Relaxed structures from a DFT study of these cases:
- N on O's site with added H near the interface of amorphous SiO2 on amorphous InGaZnO4
- N on O's site near the interface of amorphous SiO2 on amorphous InGaZnO4

They can include metastable forms and reference structures, such as a clean host or a free molecule. Learned potentials proposed many of the starting structures, and made any amorphous part.

A periodic cell (Ga20HIn20NO149Si35Zn20, charge +4), relaxed in r2SCAN:
246
Lattice="11 0 0 0 11 0 0 0 26.3236" pbc="T T T"
Si 9.285 10.089 0.112
O 7.6 9.965 0.17
O 4.696 10.252 0.165
O 6.707 1.887 0.415
O 1.545 7.457 0.524
O 9.712 0.552 0.558
Zn 8.802 2.165 0.644
O 4.637 3.751 0.577
Zn 0.444 5.781 0.572
Ga 6.259 0.151 0.723
O 2.16 2.49 0.736
O 2.026 10.376 0.822
In 5.4 5.793 0.901
O 9.529 6.001 0.997
O 6.603 7.489 1.177
O 9.979 9.035 1.169
In 8.597 7.566 1.875
Ga 0.936 8.753 1.85
Zn 3.021 3.865 1.954
In 1.879 0.998 2.186
O 9.042 3.223 2.235
O 1.068 4.727 2.189
O 6.069 10.798 2.506
Zn 4.616 9.388 2.608
O 4.322 5.416 2.681
O 2.764 8.462 2.822
Ga 10.707 3.621 2.88
O 0.006 7.496 3.069
O 6.022 2.863 3.186
O 0.74 10.236 3.165
O 0.45 2.016 3.341
O 3.512 10.94 3.304
O 3.151 2.545 3.451
Zn 7.863 2.494 3.538
Zn 3.703 6.997 3.725
O 8.179 8.558 3.677
Ga 5.572 4.538 3.784
Zn 0.847 5.921 3.845
O 7.037 5.657 3.946
Zn 7.41 10.29 3.855
In 5.032 1.216 3.979
Ga 2.275 9.83 4.133
O 8.555 0.823 4.279
O 5.176 8.239 4.261
O 10.391 4.541 4.521
In 10.665 0.607 4.666
In 10.003 8.197 4.754
O 2.434 6.167 4.935
Zn 6.867 7.429 4.886
Ga 2.582 2.22 5.176
O 6.173 10.883 5.277
O 1.766 0.575 5.419
In 8.433 4.957 5.387
O 4.793 4.595 5.454
O 7.333 3.157 5.59
O 2.698 9.026 5.708
O 10.563 9.853 5.785
O 4.288 1.89 5.923
O 8.612 6.992 5.854
Zn 5.016 9.313 5.95
O 0.2 7.038 6.112
O 10.129 1.865 6.341
O 1.899 3.562 6.305
Zn 10.897 3.675 6.324
Ga 3.185 4.993 6.276
In 7.936 1.238 6.384
Ga 1.926 7.521 6.465
Ga 5.661 3.511 6.727
O 6.245 7.952 6.923
O 9.472 4.796 7.31
In 2.028 10.501 7.251
O 3.049 6.411 7.429
Ga 10.028 6.654 7.519
O 6.176 1.84 7.629
Zn 10.04 9.839 7.639
O 4.305 10.148 7.56
O 8.166 10.538 7.556
Ga 4.551 0.973 7.654
O 6.613 4.912 7.67
O 4.039 3.913 7.9
Ga 7.529 8.84 7.904
O 2.79 1.251 8.249
O 1.591 8.65 8.182
Zn 10.391 1.676 8.343
Zn 5.662 6.591 8.33
O 9.229 8.14 8.318
Ga 2.423 3.044 8.421
O 0.325 0.001 8.5
O 8.533 2.229 8.501
Ga 7.986 4.041 8.606
O 0.584 3.25 8.752
O 0.38 6.177 8.785
Ga 6.877 1.431 9.427
In 2.308 6.971 9.369
O 4.383 7.624 9.467
Ga 10.784 4.682 9.63
O 6.868 9.055 9.631
O 5.095 0.688 9.702
In 4.79 9.6 9.742
Zn 4.873 4.11 9.811
O 6.656 3.271 9.939
Zn 0.93 9.632 9.942
O 8.954 4.908 9.954
O 3.161 3.053 10.233
O 6.271 6.059 10.421
O 3.468 5.585 10.562
O 2.848 10.108 10.714
O 7.731 0.674 10.93
In 3.139 1.123 10.894
In 8.417 9.522 10.905
O 10.355 10.293 10.918
O 1.37 8.021 11.063
Ga 7.919 5.868 11.216
O 0.531 4.977 11.309
Ga 4.783 6.726 11.299
O 9.798 2.532 11.409
Zn 2.379 4.284 11.493
O 8.936 7.336 11.704
Ga 10.598 0.911 11.798
In 7.765 2.729 11.782
O 1.288 1.602 11.94
O 4.782 8.513 12.003
In 0.142 6.909 12.318
O 5.74 2.535 12.361
Zn 10.615 3.848 12.589
O 7.619 4.679 12.603
In 2.719 8.932 12.669
O 7.638 9.446 12.894
O 3.612 1.093 12.992
O 4.555 5.73 13.059
O 2.435 4.192 13.426
O 2.174 6.89 13.358
O 9.941 0.099 13.456
Si 5.099 1.52 13.489
Ga 5.728 9.203 13.506
O 5.943 0.122 13.589
Zn 7.899 0.262 13.564
O 10.262 5.485 13.621
Zn 8.472 7.88 13.667
O 10.405 8.413 13.672
O 1.399 10.162 13.739
In 1.947 2.085 13.942
In 5.941 4.245 13.87
Si 3.1 5.644 13.879
O 8.215 2.113 13.967
Si 10.867 9.9 14.025
O 10.861 2.699 14.096
O 6.552 7.662 14.286
O 4.075 9.213 14.489
O 5.064 2.53 14.733
Si 9.466 2.566 14.924
Si 9.754 5.468 15.172
N 8.657 6.78 15.315
O 9.094 4.028 15.508
O 6.327 5.276 15.545
O 3.396 5.661 15.464
Si 6.948 6.725 15.607
O 10.382 9.982 15.748
O 2.124 2.071 15.92
O 9.761 1.521 16.129
O 0.009 5.721 16.141
Si 4.024 9.71 16.062
O 5.369 10.591 16.241
H 10.705 9.228 16.276
O 2.709 10.566 16.427
O 7.87 10.778 16.509
Si 9.423 0.093 16.73
O 4.388 3.755 17.025
Si 3.559 5.123 16.997
O 6.53 7.486 16.955
Si 2.466 1.049 17.099
O 4.123 8.497 17.105
Si 6.45 0.199 17.261
O 6.29 1.802 17.364
O 2.059 4.937 17.6
Si 0.555 5.521 17.653
Si 4.952 2.558 17.933
O 4.409 6.128 17.946
Si 5.176 7.535 17.875
O 3.781 1.434 17.969
O 1.236 0.984 18.137
O 9.959 10.759 18.183
O 0.56 7.024 18.272
O 10.558 4.563 18.494
O 6.399 10.556 18.735
Si 10.949 0.753 19.059
O 10.054 2.081 19.26
O 5.704 8.094 19.3
O 5.335 3.119 19.4
O 2.586 8.077 19.641
Si 1.122 7.388 19.743
Si 10.319 3.591 19.773
Si 5.819 9.61 19.915
O 4.295 9.957 20.345
O 0.353 0.065 20.438
O 3.106 4.063 20.394
O 0.135 8.437 20.477
O 1.254 6.019 20.579
O 0.646 3.496 20.677
Si 4.682 3.876 20.659
O 9.1 4.123 20.718
O 5.268 5.375 20.873
Si 3.307 8.809 20.906
Si 1.754 4.575 21.088
Si 0.6 9.745 21.332
O 6.689 9.758 21.259
O 4.051 7.658 21.782
O 2.151 9.551 21.756
O 4.918 3.023 22.011
Si 5.017 6.401 22.097
Si 8.797 3.96 22.299
O 7.499 3.047 22.544
O 6.48 6.96 22.459
O 1.924 4.689 22.685
O 10.77 9.887 22.685
O 6.019 0.836 22.84
Si 6.693 10.369 22.781
O 8.903 8.046 22.887
Si 6.062 2.432 22.98
O 10.123 3.383 23.026
O 8.541 5.399 23.087
O 8.268 10.606 23.126
Si 7.856 6.887 23.252
O 4.376 5.548 23.352
Si 9.407 9.508 23.411
Si 2.926 5.021 23.892
O 6.009 9.393 23.858
O 5.74 2.865 24.518
Si 10.567 3.387 24.583
O 2.34 6.287 24.744
O 0.735 2.309 24.836
O 2.969 3.655 24.787
O 7.576 6.94 24.867
O 9.715 9.508 24.996
O 2.816 9.049 25.084
O 2.981 0.877 25.168
O 10.881 4.893 25.178
Si 2.248 2.335 25.434
O 9.149 3.131 25.38
In 8.694 5.253 25.602
In 6.152 8.439 25.627
Si 2.74 7.532 25.699
Si 3.112 10.425 25.919
Si 5.932 3.199 26.08
O 4.298 7.255 26.175
O 6.877 4.531 26.312

A periodic cell (Ga20HIn20NO149Si35Zn20, charge +2, net moment 2 μB), relaxed in r2SCAN:
246
Lattice="11 0 0 0 11 0 0 0 26.3236" pbc="T T T"
Si 9.318 10.101 0.124
O 4.736 10.291 0.1
O 7.625 9.978 0.187
O 6.721 1.903 0.415
O 9.759 0.562 0.523
O 1.549 7.478 0.517
Zn 8.838 2.168 0.599
O 4.643 3.757 0.577
Zn 0.443 5.792 0.577
Ga 6.28 0.166 0.73
O 2.151 2.506 0.731
O 2.079 10.413 0.819
In 5.401 5.81 0.908
O 9.534 6.03 0.994
O 6.606 7.505 1.172
O 10 9.039 1.179
In 8.604 7.585 1.874
Ga 0.925 8.74 1.872
Zn 3.023 3.877 1.954
In 1.896 1.005 2.191
O 9.076 3.238 2.192
O 1.078 4.738 2.192
O 6.066 10.801 2.504
O 4.325 5.418 2.681
Zn 4.632 9.382 2.671
O 2.746 8.46 2.824
Ga 10.718 3.617 2.871
O 0.002 7.49 3.086
O 6.031 2.855 3.188
O 0.742 10.249 3.151
O 3.516 10.936 3.334
O 0.492 2.036 3.375
O 3.171 2.548 3.438
Zn 7.88 2.485 3.453
Zn 3.696 7 3.736
O 8.173 8.551 3.676
Ga 5.576 4.529 3.781
Zn 7.425 10.295 3.847
O 7.04 5.641 3.923
Zn 0.844 5.916 3.86
In 5.041 1.216 3.995
Ga 2.265 9.823 4.135
O 8.568 0.84 4.24
O 5.157 8.243 4.277
O 10.395 4.529 4.521
In 10.653 0.604 4.655
In 9.981 8.173 4.769
O 2.436 6.152 4.939
Zn 6.856 7.415 4.873
Ga 2.554 2.21 5.146
O 6.208 10.915 5.291
O 1.741 0.571 5.419
In 8.436 4.942 5.362
O 4.793 4.594 5.452
O 7.308 3.17 5.623
O 2.636 9.017 5.713
O 10.519 9.851 5.772
O 4.254 1.878 5.914
O 8.615 6.958 5.865
Zn 5.069 9.324 5.966
O 0.199 7.021 6.118
In 7.891 1.217 6.344
O 10.09 1.857 6.331
O 1.886 3.553 6.288
Zn 10.879 3.655 6.333
Ga 3.18 4.981 6.273
Ga 1.915 7.507 6.478
Ga 5.665 3.523 6.732
O 6.243 7.961 6.965
In 2.01 10.485 7.244
O 9.452 4.779 7.318
O 3.031 6.39 7.439
Ga 9.996 6.644 7.499
Ga 4.517 0.971 7.636
O 6.14 1.844 7.631
Zn 10.017 9.838 7.633
O 4.269 10.146 7.559
O 8.146 10.552 7.578
O 6.575 4.915 7.725
O 4.016 3.9 7.884
Ga 7.523 8.847 7.932
O 2.76 1.242 8.247
O 1.589 8.635 8.204
Zn 10.341 1.654 8.329
O 9.222 8.136 8.311
Ga 2.397 3.033 8.393
Zn 5.676 6.615 8.352
O 0.309 0.001 8.472
O 8.499 2.238 8.501
Ga 7.979 4.045 8.612
O 0.558 3.234 8.708
O 0.358 6.181 8.796
Ga 6.834 1.458 9.415
In 2.306 6.952 9.378
O 4.373 7.622 9.485
Ga 10.787 4.66 9.609
O 5.051 0.697 9.699
O 6.844 9.066 9.654
In 4.759 9.607 9.721
Zn 4.85 4.101 9.78
Zn 0.901 9.599 9.923
O 6.632 3.284 9.972
O 8.962 4.893 9.96
O 3.137 3.043 10.208
O 6.324 6.136 10.472
O 3.501 5.564 10.564
O 2.816 10.093 10.714
O 10.309 10.273 10.845
O 7.655 0.693 10.903
In 3.107 1.109 10.854
In 8.33 9.643 10.952
O 1.368 8.006 11.098
Ga 7.958 5.835 11.239
O 0.571 4.905 11.276
Ga 4.789 6.743 11.303
O 9.792 2.477 11.403
Zn 2.424 4.253 11.515
Ga 10.584 0.854 11.781
In 7.785 2.666 11.824
O 9.037 7.271 11.76
O 1.27 1.571 11.924
O 4.735 8.508 12.035
In 0.168 6.793 12.253
O 5.75 2.538 12.399
Zn 10.69 3.742 12.588
O 7.645 4.645 12.621
In 2.677 8.959 12.694
O 7.598 9.389 12.921
O 3.618 1.087 12.952
O 4.541 5.707 13.059
O 2.432 4.155 13.446
O 2.157 6.865 13.391
O 9.899 10.954 13.361
Si 5.093 1.489 13.49
Ga 5.684 9.182 13.543
O 5.928 0.105 13.621
O 10.361 5.42 13.638
Zn 8.411 7.772 13.579
Zn 7.891 0.155 13.801
In 5.934 4.251 13.846
O 1.402 10.281 13.781
In 1.929 1.96 13.947
Si 3.091 5.614 13.887
O 10.629 8.35 13.916
O 8.23 2.049 14.007
O 10.869 2.579 14.124
Si 10.896 10.013 14.221
O 6.375 7.702 14.435
O 3.992 9.268 14.494
O 5.051 2.529 14.719
H 10.866 7.868 14.729
Si 9.478 2.506 14.964
Si 9.777 5.411 15.148
N 8.585 6.676 15.206
O 9.138 3.991 15.52
O 6.403 5.228 15.532
O 3.423 5.64 15.471
Si 6.877 6.735 15.638
O 10.377 10.067 15.754
O 2.178 2.01 15.92
O 10.963 5.831 16.149
Si 4.007 9.694 16.081
O 9.707 1.548 16.235
O 5.35 10.587 16.251
O 2.703 10.513 16.541
O 7.87 10.765 16.46
Si 9.466 0.029 16.711
O 4.373 3.736 17.04
Si 3.543 5.103 17.007
Si 2.45 1.019 17.141
O 6.588 7.352 17.087
O 4.184 8.441 17.067
Si 6.468 0.179 17.241
O 6.268 1.78 17.371
O 2.024 4.927 17.564
Si 0.539 5.559 17.647
Si 5.185 7.493 17.911
O 3.754 1.431 18.028
Si 4.937 2.537 17.951
O 4.372 6.104 17.981
O 1.194 1.001 18.151
O 9.88 10.784 18.233
O 0.593 7.043 18.288
O 10.537 4.598 18.478
O 6.429 10.523 18.714
Si 10.896 0.762 19.063
O 10.037 2.114 19.288
O 5.672 8.089 19.338
O 5.348 3.123 19.405
O 2.611 8.133 19.634
Si 1.159 7.422 19.745
Si 10.31 3.626 19.763
Si 5.84 9.615 19.917
O 3.112 4.044 20.397
O 4.327 9.998 20.364
O 0.319 0.088 20.453
O 0.162 8.451 20.492
O 1.324 6.058 20.581
O 0.644 3.55 20.657
Si 4.691 3.882 20.662
O 9.098 4.17 20.712
O 5.25 5.394 20.867
Si 3.326 8.854 20.909
Si 1.771 4.597 21.084
Si 0.605 9.773 21.337
O 6.723 9.774 21.251
O 2.167 9.605 21.745
O 4.05 7.687 21.787
O 4.941 3.037 22.015
Si 5.014 6.423 22.094
Si 8.811 3.99 22.296
O 6.484 6.97 22.443
O 7.519 3.064 22.536
O 1.936 4.704 22.68
O 10.795 9.879 22.706
O 6.049 0.849 22.835
Si 6.727 10.38 22.779
O 8.9 8.063 22.881
Si 6.087 2.445 22.985
O 10.15 3.427 23.005
O 8.542 5.425 23.076
O 8.3 10.626 23.12
O 4.378 5.567 23.346
Si 7.852 6.906 23.254
Si 9.422 9.514 23.424
O 6.047 9.394 23.844
Si 2.924 5.051 23.895
O 5.758 2.878 24.518
Si 10.566 3.426 24.576
O 2.348 6.335 24.72
O 0.733 2.338 24.823
O 2.965 3.69 24.793
O 7.569 6.952 24.863
O 9.717 9.486 25.005
O 2.986 0.913 25.146
O 2.828 9.08 25.078
O 10.899 4.916 25.181
O 9.128 3.158 25.325
Si 2.241 2.362 25.431
In 8.704 5.266 25.617
In 6.161 8.469 25.636
Si 2.744 7.564 25.698
Si 3.14 10.462 25.905
Si 5.942 3.214 26.086
O 4.299 7.275 26.175
O 6.875 4.554 26.31

A periodic cell (Ga20HIn20NO149Si35Zn20), relaxed in r2SCAN:
246
Lattice="11 0 0 0 11 0 0 0 26.3236" pbc="T T T"
O 6.881 4.545 0
Si 9.321 10.082 0.104
O 4.758 10.297 0.062
O 7.628 9.968 0.17
O 9.763 0.555 0.438
O 6.725 1.892 0.409
O 1.553 7.478 0.52
Zn 8.844 2.154 0.624
O 4.644 3.752 0.573
Zn 0.453 5.785 0.596
Ga 6.288 0.155 0.735
O 2.169 2.509 0.734
O 2.108 10.434 0.816
In 5.41 5.799 0.935
O 9.548 6.031 0.996
O 6.646 7.474 1.159
O 10.005 9.04 1.173
In 8.639 7.576 1.911
Ga 0.932 8.723 1.907
Zn 3.006 3.884 1.987
In 1.91 1.008 2.206
O 9.049 3.241 2.196
O 1.07 4.737 2.2
O 6.073 10.779 2.498
O 4.317 5.406 2.686
Zn 4.64 9.374 2.718
O 2.73 8.458 2.834
Ga 10.697 3.617 2.873
O 10.969 7.479 3.087
O 0.748 10.246 3.144
O 6.013 2.844 3.168
O 0.452 2.015 3.322
O 3.528 10.932 3.33
O 3.149 2.539 3.448
Zn 7.872 2.492 3.495
O 8.172 8.548 3.685
Ga 5.573 4.513 3.793
Zn 3.68 6.994 3.755
O 7.034 5.632 3.92
Zn 0.812 5.913 3.915
Zn 7.422 10.291 3.876
In 5.052 1.206 4.017
O 8.569 0.829 4.243
Ga 2.263 9.844 4.156
O 5.153 8.217 4.272
O 10.377 4.531 4.511
In 10.656 0.615 4.666
In 9.974 8.184 4.795
O 2.434 6.135 4.936
Zn 6.849 7.404 4.892
Ga 2.579 2.214 5.182
O 6.179 10.886 5.288
O 1.767 0.565 5.399
In 8.415 4.939 5.391
O 4.787 4.585 5.455
O 7.306 3.149 5.578
O 2.668 9.011 5.709
O 10.573 9.848 5.774
O 4.279 1.891 5.925
O 8.613 6.957 5.862
Zn 5.051 9.312 5.983
O 0.21 7.003 6.098
O 10.123 1.87 6.312
O 1.889 3.564 6.28
Zn 10.892 3.661 6.341
Ga 3.179 4.988 6.289
In 7.94 1.237 6.369
Ga 1.909 7.531 6.519
Ga 5.653 3.508 6.744
O 6.237 7.942 6.954
O 9.469 4.771 7.295
In 2.025 10.492 7.257
O 3.039 6.397 7.444
Ga 10.016 6.628 7.503
O 8.177 10.512 7.504
O 6.161 1.832 7.623
O 4.263 10.144 7.58
Ga 4.537 0.963 7.677
O 6.617 4.911 7.66
Zn 10.052 9.834 7.655
O 4.028 3.915 7.903
Ga 7.532 8.832 7.91
O 2.774 1.27 8.216
O 1.585 8.622 8.174
Zn 10.386 1.665 8.34
O 9.233 8.124 8.291
Ga 2.419 3.046 8.446
Zn 5.676 6.604 8.369
O 0.344 0.004 8.456
O 8.515 2.216 8.466
Ga 7.98 4.024 8.607
O 0.579 3.257 8.738
O 0.377 6.161 8.77
Ga 6.863 1.447 9.424
In 2.3 6.964 9.4
O 4.367 7.628 9.488
Ga 10.786 4.678 9.65
O 6.86 9.07 9.625
O 5.068 0.702 9.691
Zn 4.868 4.114 9.849
In 4.778 9.604 9.762
O 6.649 3.288 9.925
O 8.952 4.923 9.923
Zn 0.94 9.647 9.969
O 3.156 3.05 10.241
O 6.27 6.082 10.431
O 3.482 5.567 10.581
O 2.848 10.125 10.731
O 10.315 10.324 10.817
O 7.696 0.68 10.893
In 3.15 1.133 10.941
In 8.381 9.578 10.94
O 1.401 8.013 11.083
Ga 7.925 5.851 11.217
O 0.556 4.977 11.305
Ga 4.773 6.734 11.326
O 9.772 2.545 11.38
Zn 2.384 4.266 11.533
O 8.959 7.308 11.669
Ga 10.565 0.911 11.755
In 7.744 2.683 11.808
O 1.266 1.61 11.916
O 4.75 8.511 12.032
O 5.711 2.525 12.338
In 0.156 6.903 12.327
Zn 10.612 3.826 12.592
O 7.613 4.661 12.591
In 2.679 8.96 12.727
O 7.595 9.427 12.876
O 3.604 1.12 13.024
O 4.561 5.71 13.076
O 9.919 0.089 13.35
O 2.19 6.877 13.392
Si 5.107 1.542 13.514
O 2.437 4.169 13.46
Ga 5.736 9.2 13.528
O 5.925 0.131 13.614
Zn 7.902 0.217 13.633
O 10.266 5.488 13.62
Zn 8.538 7.85 13.597
O 10.466 8.436 13.62
O 1.374 10.258 13.756
In 5.955 4.226 13.899
Si 3.106 5.622 13.893
In 1.879 1.976 13.959
O 8.2 2.106 13.982
O 10.849 2.674 14.127
Si 10.832 9.934 14.09
O 6.491 7.732 14.401
O 4.034 9.257 14.496
O 5.105 2.523 14.773
Si 9.447 2.556 14.943
Si 9.787 5.456 15.165
N 8.714 6.807 15.433
O 9.077 4.044 15.491
O 6.427 5.287 15.532
O 3.418 5.644 15.485
Si 6.953 6.768 15.623
O 10.306 10.029 15.647
O 2.118 2.05 15.938
H 9.164 7.496 16.033
O 0.075 5.638 16.118
Si 4.018 9.712 16.068
O 9.683 1.558 16.192
O 5.359 10.596 16.269
O 2.714 10.548 16.502
O 7.876 10.743 16.5
Si 9.477 0.017 16.625
Si 3.588 5.11 17.009
Si 2.462 1.044 17.119
O 4.433 3.758 17.054
O 6.593 7.432 17.053
O 4.161 8.476 17.089
Si 6.485 0.181 17.246
O 6.315 1.783 17.391
O 2.099 4.902 17.639
Si 0.587 5.466 17.629
Si 4.971 2.536 17.93
Si 5.201 7.523 17.877
O 3.782 1.441 17.992
O 4.412 6.126 17.972
O 9.951 10.754 18.139
O 1.255 1.005 18.195
O 0.557 6.963 18.267
O 10.586 4.516 18.485
O 6.411 10.543 18.736
Si 10.92 0.714 19.022
O 10.045 2.049 19.3
O 5.675 8.09 19.33
O 5.357 3.088 19.414
O 2.579 8.09 19.606
Si 1.134 7.36 19.712
Si 10.332 3.559 19.765
Si 5.818 9.613 19.909
O 0.296 0.011 20.418
O 3.118 4 20.43
O 4.294 9.969 20.352
O 0.134 8.378 20.477
O 1.319 6.008 20.568
O 0.651 3.492 20.687
Si 4.7 3.844 20.663
O 9.113 4.112 20.705
O 5.258 5.358 20.861
Si 3.302 8.809 20.875
Si 1.769 4.558 21.093
Si 0.58 9.707 21.309
O 6.688 9.77 21.255
O 2.14 9.54 21.725
O 4.034 7.647 21.753
O 4.959 3.008 22.023
Si 5.008 6.397 22.074
Si 8.819 3.954 22.289
O 6.473 6.952 22.426
O 7.538 3.013 22.538
O 1.923 4.704 22.689
O 10.78 9.832 22.683
Si 6.715 10.352 22.787
O 6.044 0.823 22.88
O 8.888 8.028 22.857
Si 6.098 2.422 23
O 10.155 3.413 23.018
O 8.528 5.396 23.037
O 8.294 10.591 23.113
Si 7.842 6.87 23.235
O 4.375 5.551 23.334
Si 9.411 9.473 23.412
O 6.049 9.349 23.842
Si 2.922 5.051 23.896
O 5.772 2.885 24.522
Si 10.57 3.427 24.59
O 2.362 6.341 24.721
O 0.741 2.342 24.831
O 2.971 3.691 24.791
O 7.566 6.916 24.843
O 9.706 9.43 24.991
O 2.997 0.918 25.132
O 2.837 9.08 25.082
O 10.907 4.92 25.181
O 9.136 3.159 25.342
Si 2.252 2.364 25.439
In 8.707 5.26 25.64
In 6.177 8.452 25.649
Si 2.753 7.567 25.71
Si 3.157 10.47 25.902
Si 5.947 3.209 26.097
O 4.307 7.27 26.191

A periodic cell (Ga20HIn20NO149Si35Zn20), relaxed in r2SCAN:
246
Lattice="11 0 0 0 11 0 0 0 26.3236" pbc="T T T"
O 4.758 10.303 0.049
Si 9.31 10.08 0.11
O 7.617 9.968 0.174
O 9.752 0.556 0.43
O 6.719 1.894 0.403
O 1.547 7.481 0.52
Zn 8.839 2.157 0.623
O 4.636 3.749 0.567
Zn 0.444 5.788 0.604
Ga 6.282 0.159 0.74
O 2.162 2.51 0.736
O 2.112 10.439 0.818
In 5.4 5.798 0.927
O 9.538 6.036 0.996
O 6.635 7.474 1.153
O 9.995 9.042 1.181
In 8.625 7.578 1.914
Ga 0.931 8.72 1.916
Zn 3.003 3.884 1.993
In 1.915 1.007 2.212
O 9.051 3.242 2.196
O 1.067 4.736 2.201
O 6.073 10.779 2.502
O 4.322 5.402 2.685
Zn 4.645 9.372 2.734
O 2.734 8.456 2.837
Ga 10.7 3.612 2.878
O 10.972 7.475 3.088
O 0.753 10.244 3.146
O 6.018 2.841 3.169
O 0.452 2.009 3.324
O 3.532 10.931 3.338
O 3.151 2.539 3.453
Zn 7.877 2.49 3.498
O 8.171 8.548 3.689
Ga 5.583 4.513 3.792
Zn 3.685 6.991 3.757
O 7.045 5.631 3.919
Zn 0.812 5.91 3.923
Zn 7.426 10.293 3.884
In 5.058 1.205 4.025
O 8.573 0.83 4.249
Ga 2.266 9.842 4.162
O 5.158 8.211 4.281
O 10.384 4.524 4.517
In 10.659 0.615 4.675
In 9.975 8.18 4.796
O 2.441 6.127 4.933
Zn 6.854 7.399 4.903
Ga 2.589 2.211 5.189
O 6.183 10.884 5.295
O 1.772 0.565 5.407
In 8.425 4.936 5.395
O 4.801 4.584 5.456
O 7.311 3.151 5.584
O 2.68 9.009 5.712
O 10.586 9.842 5.77
O 4.288 1.885 5.933
O 8.618 6.954 5.862
Zn 5.059 9.307 5.995
O 0.215 6.996 6.096
O 10.122 1.873 6.317
O 1.901 3.561 6.289
Ga 3.193 4.989 6.287
In 7.942 1.242 6.381
Zn 10.9 3.662 6.358
Ga 1.911 7.531 6.52
Ga 5.667 3.514 6.754
O 6.254 7.946 6.962
O 9.472 4.771 7.303
In 2.051 10.492 7.264
O 3.042 6.398 7.439
Ga 10.029 6.624 7.511
O 8.2 10.512 7.495
O 6.177 1.844 7.643
O 4.277 10.146 7.591
Ga 4.562 0.963 7.69
O 6.627 4.914 7.678
Zn 10.072 9.83 7.654
O 4.04 3.917 7.896
Ga 7.548 8.841 7.914
O 2.797 1.27 8.239
O 1.59 8.618 8.17
Zn 10.393 1.661 8.338
O 9.247 8.123 8.288
O 0.364 0.009 8.447
Ga 2.425 3.052 8.431
Zn 5.714 6.614 8.395
O 8.527 2.215 8.495
Ga 7.992 4.03 8.629
O 0.583 3.255 8.723
O 0.391 6.154 8.772
In 2.321 6.957 9.397
Ga 6.886 1.453 9.471
O 4.384 7.634 9.483
O 6.877 9.094 9.627
O 5.096 0.7 9.707
Ga 10.8 4.67 9.659
Zn 4.88 4.112 9.839
In 4.794 9.603 9.792
O 6.664 3.301 9.946
O 8.968 4.932 9.94
Zn 0.94 9.634 9.951
O 3.159 3.058 10.226
O 6.319 6.135 10.452
O 3.531 5.565 10.56
O 2.843 10.125 10.722
O 10.302 10.304 10.778
In 3.135 1.136 10.89
O 7.734 0.693 10.951
In 8.386 9.538 10.971
O 1.415 8.014 11.071
Ga 7.962 5.875 11.248
O 0.606 4.973 11.288
Ga 4.798 6.748 11.336
O 9.806 2.578 11.391
Zn 2.454 4.273 11.548
Ga 10.523 0.901 11.692
O 9.02 7.329 11.665
In 7.785 2.733 11.842
O 1.247 1.551 11.879
O 4.748 8.537 12.023
O 5.742 2.557 12.349
In 0.167 6.887 12.301
Zn 10.817 3.761 12.619
O 7.631 4.695 12.629
In 2.667 8.985 12.71
O 7.586 9.373 12.91
O 3.626 1.122 12.964
O 4.553 5.736 13.062
O 9.887 0.064 13.302
O 2.413 4.216 13.449
O 2.187 6.929 13.396
Si 5.113 1.556 13.496
O 5.933 0.141 13.587
Zn 7.887 0.228 13.588
O 10.393 5.433 13.638
O 10.573 8.445 13.62
Ga 5.703 9.214 13.554
Zn 8.589 7.893 13.65
O 1.364 10.368 13.785
In 5.934 4.242 13.917
Si 3.092 5.65 13.871
In 1.829 1.652 13.96
O 8.232 2.12 14.005
O 10.896 2.583 14.14
Si 10.82 9.96 14.084
O 3.945 9.359 14.469
O 6.232 7.812 14.567
O 5.099 2.51 14.771
Si 9.495 2.527 14.958
Si 9.582 5.49 15.026
N 8.555 6.757 15.192
O 3.367 5.682 15.473
O 9.213 4.021 15.556
O 6.272 5.3 15.573
Si 6.903 6.77 15.606
O 10.297 10.041 15.636
O 2.138 1.957 15.914
H 10.946 6.905 16.14
Si 4 9.698 16.065
O 9.691 1.542 16.221
O 10.907 5.931 16.182
O 5.32 10.616 16.26
O 7.852 10.753 16.5
O 2.69 10.48 16.598
Si 9.453 10.999 16.632
O 4.353 3.74 17.046
Si 3.56 5.117 16.974
O 4.198 8.429 17.03
Si 2.453 1.004 17.145
O 6.623 7.321 17.126
Si 6.457 0.184 17.235
O 6.286 1.788 17.387
O 2.019 4.888 17.541
Si 0.556 5.489 17.706
Si 4.94 2.537 17.923
Si 5.206 7.48 17.87
O 3.763 1.431 18.021
O 4.331 6.119 17.988
O 9.938 10.731 18.144
O 1.232 1.018 18.211
O 0.573 6.993 18.298
O 10.53 4.52 18.464
O 6.39 10.538 18.723
Si 10.895 0.705 19.023
O 10.014 2.045 19.29
O 5.619 8.089 19.332
O 5.345 3.117 19.392
O 2.581 8.122 19.632
Si 10.293 3.549 19.762
Si 1.151 7.386 19.756
Si 5.806 9.61 19.899
O 0.266 0.015 20.427
O 3.096 3.972 20.422
O 4.298 9.998 20.378
O 1.328 5.997 20.544
O 0.138 8.379 20.522
O 0.627 3.504 20.659
Si 4.686 3.853 20.65
O 9.09 4.114 20.704
O 5.207 5.378 20.851
Si 3.306 8.844 20.902
Si 1.76 4.545 21.09
O 6.691 9.76 21.241
Si 0.573 9.728 21.335
O 2.136 9.579 21.742
O 4.02 7.672 21.782
O 4.961 3.018 22.007
Si 4.988 6.409 22.077
Si 8.807 3.957 22.295
O 6.463 6.944 22.417
O 7.532 3.01 22.542
O 1.909 4.703 22.683
O 10.774 9.846 22.708
Si 6.707 10.349 22.771
O 6.033 0.82 22.856
O 8.878 8.032 22.851
Si 6.088 2.418 22.991
O 10.15 3.42 23.013
O 8.521 5.401 23.034
O 8.284 10.595 23.109
Si 7.83 6.875 23.232
O 4.359 5.554 23.332
Si 9.396 9.475 23.419
O 6.045 9.345 23.829
Si 2.906 5.057 23.896
O 5.756 2.874 24.514
Si 10.562 3.433 24.59
O 2.345 6.352 24.71
O 0.732 2.346 24.831
O 2.955 3.698 24.791
O 7.555 6.92 24.839
O 9.684 9.419 24.997
O 2.988 0.924 25.129
O 2.829 9.085 25.08
O 10.899 4.925 25.181
O 9.127 3.164 25.338
Si 2.242 2.368 25.442
In 8.697 5.266 25.641
In 6.166 8.46 25.646
Si 2.743 7.572 25.706
Si 3.154 10.476 25.9
Si 5.938 3.206 26.088
O 4.297 7.269 26.18
O 6.868 4.547 26.306
